{"compound": "NbWSi4", "space_group": "P21/m", "system": "(010) slab, 9.1 Å film", "method": "PBE", "density of states within about 0.2 eV of the Fermi energy [states/eV per atom]": 0.570}
{"compound": "AuAg9InSn", "space_group": "P4mm", "system": "neutral silver vacancy defect (next to 8 Ag and 4 Au), 24-atom cell", "method": "r2SCAN", "average outward displacement of the defect's nearest neighbors [Å]": -0.049, "displacement d_max of the most displaced host atom [Å]": 0.077}
{"compound": "ordered W0.5Mo0.5N", "space_group": "P63/mmc", "system": "neutral tungsten vacancy defect, 32-atom cell", "method": "LDA", "density of states within about 0.4 eV of the Fermi energy [states/eV per atom]": 0.362}
{"compound": "CoNi2Si6", "space_group": "P-3m1", "system": "(10-10) slab, 6.6 Å film", "method": "PBEsol", "mean nearest-neighbour distance [Å]": 2.275, "slab thickness d between the centres of the outermost atoms [Å]": 5.372, "shortest interatomic distance [Å]": 2.235}